[r2SCAN on HSE06 geometries] 4H-SiC, complex of substitutional vanadium on the silicon site and substitutional fluorine on the carbon site, 4H polytype, charge +3, spin 1/2, on the quasi-cubic site of C and the quasi-cubic site of Si, about C1 symmetry, nucleus: Si with 4 C at 1.85 to 1.95 Å and 1 V at 2.58 Å, 2.58 Å from the atom with the most spin: site spin magnetisation (Voronoi-cell integration) = 0.009 electrons
[r2SCAN on HSE06 geometries] monoclinic HfO2 [P21/c], Sc on Hf's site next to Ta on Hf's site, charge -1, spin 1/2, about C1 symmetry, nucleus: Hf with 7 O at 2.01 to 2.27 Å, 4.01 Å from the atom with the most spin: site spin magnetisation (Voronoi-cell integration) = 0.004 electrons
[r2SCAN on HSE06 geometries] HfZrO4 [Pc], lanthanum-fluorine pair (La_Zr–F_O), polar orthorhombic phase, Hf and Zr in alternate (001) planes, charge -1, spin 1/2, on the O site with 1 Hf and 2 Zr at a mean 2.11 Å, about C1 symmetry, nucleus: Hf with 7 O at 2.04 to 2.25 Å, 3.48 Å from the atom with the most spin (remark: this charge is never the stable one): site spin magnetisation (Voronoi-cell integration) = 0.009 electrons
[hybrid DFT (HSE06)] rutile GeO2 [P42/mnm], substitutional silver on the germanium site (Ag_Ge), charge -1, spin 1, about D2h symmetry, nucleus: Ag with 6 O at 2.04 to 2.06 Å, part of the defect and with the most spin: site spin magnetisation (Voronoi-cell integration) = 0.944 electrons, s-orbital spin population in the atom's PAW sphere = -0.008 electrons, p contribution to the site's PAW-sphere spin magnetisation = -0.011 electrons, d contribution to the site's PAW-sphere spin magnetisation = 0.979 electrons, Nf↑ − Nf↓ in the atom's PAW sphere = -0.001 electrons
[hybrid DFT (HSE06)] cubic GaAs, oxygen-nitrogen pair (O_As–N_As), charge 0, spin 1/2, about Cs symmetry, nucleus: Ga with 4 As at 2.45 to 2.46 Å, 4.06 Å from the atom with the most spin, mean of 2 alike (remark: this charge is never the stable one): site spin magnetisation (Voronoi-cell integration) = 0.022 electrons, s-orbital spin population in the atom's PAW sphere = 0.005 electrons, p contribution to the site's PAW-sphere spin magnetisation = 0.010 electrons, d contribution to the site's PAW-sphere spin magnetisation = 0.003 electrons
[PBEsol on HSE06 geometries] diamond cubic Si, indium-gold pair (In_Si–Au_Si), charge +1, spin 1/2, about Cs symmetry, nucleus: Si with 3 Si at 2.34 to 2.35 Å and 1 Au at 2.40 Å, with the most spin: site spin magnetisation (Voronoi-cell integration) = 0.147 electrons
[r2SCAN on HSE06 geometries] alpha-Ge, substitutional gold dopant (Au_Ge), at the measured lattice, charge -2, spin 1/2, about Cs symmetry, nucleus: Au with 4 Ge at 2.42 to 2.45 Å, part of the defect, 2.45 Å from the atom with the most spin (remark: sensitive to the k-mesh): site spin magnetisation (Voronoi-cell integration) = 0.164 electrons
[PBEsol on HSE06 geometries] orthorhombic Si2N2O [Cmc21], substitutional vanadium on the silicon site, charge -1, spin 1, about C1 symmetry, nucleus: Si with 1 O at 1.63 Å and 3 N at 1.67 to 1.74 Å, 3.02 Å from the atom with the most spin: site spin magnetisation (Voronoi-cell integration) = 0.008 electrons
[DD-PBE0 on HSE06 geometries] α-Al2O3, substitutional molybdenum on the aluminum site (Mo_Al), charge 0, spin 3/2, about C3 symmetry, nucleus: Al with 6 O at 1.82 to 1.99 Å, 3.27 Å from the atom with the most spin, mean of 3 alike: site spin magnetisation (Voronoi-cell integration) = 0.004 electrons
[hybrid DFT (HSE06)] zinc-blende SiGe [F-43m], Co on Si's site, an ordered alloy, charge 0, spin 1/2, about C3v symmetry, nucleus: Ge with 3 Si at 2.39 to 2.41 Å and 1 Co at 2.40 Å, 2.4 Å from the atom with the most spin, mean of 3 alike (remark: may be spin-contaminated): site spin magnetisation (Voronoi-cell integration) = -0.156 electrons, s-orbital spin population in the atom's PAW sphere = -0.010 electrons, p contribution to the site's PAW-sphere spin magnetisation = -0.109 electrons, d contribution to the site's PAW-sphere spin magnetisation = 0.001 electrons
[hybrid DFT (HSE06)] ZrSiO4 [I41/amd], N on O's site next to P on Si's site, charge +1, spin 1/2, about Cs symmetry, nucleus: P with 3 O at 1.54 Å and 1 N at 1.63 Å, part of the defect, 1.63 Å from the atom with the most spin: site spin magnetisation (Voronoi-cell integration) = 0.014 electrons, s-orbital spin population in the atom's PAW sphere = -0.004 electrons, p contribution to the site's PAW-sphere spin magnetisation = -0.009 electrons, d contribution to the site's PAW-sphere spin magnetisation = 0.015 electrons
[PBEsol on HSE06 geometries] rutile SnO2 [P42/mnm], vacancy-antimony pair (V_Sn–Sb_Sn), charge -2, spin 1/2, about C1 symmetry, nucleus: Sn with 6 O at 2.02 to 2.08 Å, 2.06 Å from the atom with the most spin (remark: not fully relaxed): site spin magnetisation (Voronoi-cell integration) = -0.006 electrons
[r2SCAN on HSE06 geometries] wurtzite GaN [P63mc], B on Ga's site next to interstitial F, charge 0, spin 1/2, about Cs symmetry, nucleus: F with 1 B at 1.38 Å, part of the defect, 2.0 Å from the atom with the most spin: site spin magnetisation (Voronoi-cell integration) = 0.061 electrons